Computed values

When Rb2AgSbI6 [P4/mmm] is calculated with WC, the E_f is -1.1 eV atom⁻¹.

We ran WC on CGeSi [Imma] (remark: doubtful: it includes the strain energy of another functional's geometry) and found that its E_f is 0.7 eV atom⁻¹.

We ran DFT-PBE on TaNbMo2 [C2/m] (remark: doubtful: it includes the strain energy of another functional's geometry) and found that its E_f is -0.1 eV atom⁻¹.

When Ga3LuO6 [R3] is calculated with WC (remark: doubtful: it includes the strain energy of another functional's geometry), the E_f is -2.3 eV atom⁻¹.

When Li4Au2GaPb [R3m] is calculated with MACE-MPA-0 (machine-learned potential), the E_f is -0.5 eV atom⁻¹.

We ran MACE-MPA-0 (machine-learned potential) on Hg2SeTe [P3m1] and found that its E_f is -0.2 eV atom⁻¹.

When CaZnO2 [I4_1/amd] is calculated with DFT-PBE (remark: doubtful: it includes the strain energy of another functional's geometry), the E_f is -2.1 eV atom⁻¹.

We ran PET-OMat-S (machine-learned potential) on Fe2PtNi [Cmmm] and found that its E_f is -0.1 eV atom⁻¹.

When Ta2Nb4C3 [P-3m1] is calculated with PET-OMat-S (machine-learned potential), the E_f is -0.6 eV atom⁻¹.

We ran DFT-PBE on ZrTa2TiSi4 [Pmm2] and found that its E_f is -0.4 eV atom⁻¹.

We ran DFT-PBE on Sc11VAs4P4 [P4/m] and found that its E_f is -1.2 eV atom⁻¹.

When Zn2InAlO5 [P6_3/mmc] is calculated with MACE-MPA-0 (machine-learned potential), the E_f is -2.0 eV atom⁻¹.

We ran DFT-PBEsol on CuRh2N2Cl2 [R3m] and found that its E_f is 0.1 eV atom⁻¹.

When Ag2HfWO6 [C2] is calculated with DFT-PBE, the E_f is -1.9 eV atom⁻¹.

When Pr3NiGa10 [Pmmm] is calculated with DFT-PBE, the E_f is -0.6 eV atom⁻¹.

When Co2IrNiAs2 [P-62m] is calculated with PET-OMat-S (machine-learned potential), the E_f is 0.0 eV atom⁻¹.